DFT results

a single Ir adatom on monolayer MoTe2 | rev-vdW-DF2 (remark: the same calculation in r2SCAN+rVV10 missed its lab check on metal adatoms) | E$_{ad}$, free-atom reference (negative for exothermic adsorption) -3.658 eV
Si$_{0.5}$Ge$_{0.5}$(100)(2×1) surface with one chlorine atom bonded to each end of every dimer, C atom (in C2H4; bonded to 2 H and C, and to Ge of the surface) of reacted C2H4 (inserted into a surface Ge-Si bond), areal coverage of 0.82 per square nanometer | r²SCAN ΔSCF on r²SCAN+rVV10 geometries (remark: not checked against measurements; one random arrangement of the alloy; other products may be lower) | C 1s core-level shift with respect to C bound to 2 H and another C in gaseous C$_{2}$H$_{4}$ -1.12 eV | ΔBE_initial-state(C 1s) vs. C bonded to 2 H and C in C$_{2}$H$_{4}$(g) 1.60 eV | C 1s final-state shift vs. C with 2 H and one C as nearest neighbors in C$_{2}$H$_{4}$ vapor -2.72 eV
α-cristobalite SiO$_{2}$(101) surface with 4.9 single silanol groups per nm², band of the symmetric C-H stretch of CH3 bonded to Si (3 modes per cell) at the reacting site before the step O-SiMe3* + SiH(NMe2)3 → O-SiH(NMe2)2* + SiMe3(NMe2) (earlier: SiMe3(NMe2) binds at O-H and loses NMe2 as HNMe2), in-plane cell area of 1.6 nm² | rev-vdW-DF2 (remark: such values missed their lab check in r2SCAN+rVV10) | intensity-weighted average harmonic wavenumber 2931 cm⁻¹
HfO$_{2}$/SiO$_{2}$ bilayer on (001) silicon, Si dangling bond (backed by two Si and one O) with added F (charge 0; 0.1 Å into the amorphous SiO2 from the Si/SiO2 interface at the channel's lower face; nearest its centre are F at 0.8 Å, Si at 0.8 Å and O at 2.0 Å) in a stack | PBEsol on HSE06 geometries (remark: atoms' shifts narrowly missed their lab check; one small model of the interface) | defect-induced initial-state Si 2p binding-energy shift for one atom 4.3 Å from the defect center (higher-valued of 2 site types at that distance) 0.03 eV | defect-induced initial-state O 1s core-level shift for one atom 4.4 Å from the defect center 0.03 eV | defect-induced initial-state Si 2p core-level shift for one atom 4.4 Å from the defect center 0.03 eV | defect-induced initial-state O 1s core-level shift for one atom 4.6 Å from the defect center -0.05 eV